We ran r2SCAN on Ni₁₂P₇Ti₂ (P-6) and found that its d_NN(Ni–P) is 2.14 Å and its d_NN(Ti–P) is 2.69 Å. We ran r2SCAN on Si₁₉Te₈ (R3c) and found that its nearest-neighbour spacing d(Si–Si) is 2.35 Å and its d_NN(Si–Te) is 2.59 Å. When Bi₂MoO₆ (I-42m) is calculated with r2SCAN, the d_NN(Mo–O) is 1.76 Å and the d_NN(Bi–O) is 2.38 Å. We ran r²SCAN+rVV10 on Br₈Ga₂Ru (C2/m) and found that its d_NN(Ga–Br) is 2.29 Å and its d_NN(Ru–Br) is 2.53 Å. We ran r2SCAN on Mn₄Pd₅Pt₄ (I4/m) and found that its d_NN(Mn–Pd) is 2.70 Å and its d_NN(Mn–Pt) is 2.71 Å. We ran r2SCAN on Li8ThSe6 (R-3) and found that its d_NN(Li–Se) is 2.52 Å and its d_NN(Th–Se) is 2.90 Å. When LiRb₃S₂ (Ibam) is calculated with r²SCAN+rVV10, the d_NN(Li–S) is 2.62 Å and the d_NN(Rb–S) is 3.21 Å. When Ag₃F₆K (Cmmm) is calculated with r2SCAN, the d_NN(Ag–F) is 2.07 Å and the d_NN(K–F) is 2.70 Å. When LiCuSbO4 (Imma) is calculated with r²SCAN+U, the d_NN(Sb–O) is 1.98 Å, the d_NN(Cu–O) is 1.99 Å and the d_NN(Li–O) is 2.02 Å. When AgBr₆MnNa₂ (P1) is calculated with r²SCAN+U+rVV10, the d_NN(Mn–Br) is 2.58 Å, the d_NN(Ag–Br) is 2.70 Å and the d_NN(Na–Br) is 2.88 Å. We ran r²SCAN+rVV10 on C₉H₁₂OS₅ (P-1) and found that its d_NN(C–H) is 1.09 Å, its nearest-neighbour spacing d(C–C) is 1.35 Å, its d_NN(C–O) is 1.42 Å and its d_NN(C–S) is 1.65 Å. We ran r2SCAN on SnTiV₂ (P4₂/mmc) and found that its nearest-neighbour spacing d(V–V) is 2.49 Å, its nearest-neighbour spacing d(Ti–Ti) is 2.57 Å and its d_NN(V–Sn) is 2.86 Å. When Co₁₇Ni₁₂ (I-43m) is calculated with r2SCAN, the nearest-neighbour spacing d(Co–Co) is 2.22 Å and the d_NN(Co–Ni) is 2.30 Å. We ran r2SCAN on NiCo2Se4 (Fd-3m) and found that its d_NN(Ni–Se) is 2.28 Å and its d_NN(Co–Se) is 2.37 Å. When La7HgBr12 (R-3) is calculated with r²SCAN+rVV10, the d_NN(La–Br) is 3.04 Å and the d_NN(La–Hg) is 3.08 Å. We ran r²SCAN+U on Np₃CmO₈ (P-1) and found that its d_NN(Np–O) is 2.11 Å and its nearest-neighbour distance d(Cm–O) is 2.39 Å.